MgZnO2 (P3m1) (P3m1 order with 38% unlike pairs) was studied in PBE+D3(BJ), where its calculated band gap equals 1.57 eV. Experiment gives Mg0.5Zn0.5O (alloy) a band gap of 4.5 eV (film, metastable solid solution).

Within PBE0@PBE, ordered Cd0.5Zn0.5S (No. 186) (-1% biaxial strain in the (10-10) plane) is found to have a calculated band gap of 3.18 eV.

Within HSE03, GaIn5AsP2Sb3 (No. 6) (+3.6% shear strain between [010] and [001]) (remark: doubtful: the step to a band edge, which was taken from another method's bands, may not hold here) is found to have a calculated band gap of 0.00 eV.

Within GW (G0W0@PBE), ordered W0.5Mo0.5Se1.5Te0.5 (No. 156) (-2.4% uniaxial strain along [0001]) is found to have a calculated band gap of 0.89 eV.

Within PBE+D3(BJ), GeSi3O8 (C2/m) (+1% biaxial strain in the (001) plane) is found to have a calculated band gap of 3.72 eV.

RbCsFCl (No. 99) was studied in GW (G0W0@PBE), where its calculated band gap equals 7.63 eV.

SnCO4 (Cc) (-2% biaxial strain in the (001) plane) was studied in DFT-PBEsol, where its calculated band gap equals 2.37 eV.

Within DFT-PBE, Fe3RuPtNi (P3m1) (remark: not the ground state) is found to have a calculated band gap of 0.00 eV.

AgW3 (No. 10) (+2% biaxial strain in the (010) plane) was studied in AM05, where its calculated band gap equals 0.00 eV.

AlInCO (No. 186) was studied in DFT-PBEsol, where its calculated band gap equals 0.28 eV.

Ga6N5P (Cm) (+2% biaxial strain in the (001) plane) was studied in DFT (LDA), where its calculated band gap equals 0.00 eV.

SrCsBr3 (No. 62) (+3% biaxial strain in the (001) plane) was studied in PBE0@PBE, where its calculated band gap equals 6.26 eV.

InGaO3 (No. 161) was studied in HSE06@PBE, where its calculated band gap equals 2.98 eV. Experimentally, InGaO3 (β-Ga2O3 type, C2/m) has a band gap of 3.3 eV (approximate).

AsTaO4 (No. 65) was studied in DFT-r2SCAN, where its calculated band gap equals 0.97 eV.

Within PBE0@PBE, a two-dimensional (2D) nanosheet of Ga2In4Se5S (+0.75% biaxial strain in its plane) is found to have a calculated band gap of 3.04 eV.

Within HSE06+D4, 8H-SiC (P63mc) (-4.5% uniaxial strain along [0001], other dimensions held) is found to have a calculated band gap of 2.32 eV. When unstrained SiC (8H, P63mc) is measured, the band gap is 2.86 eV (indirect, exciton gap).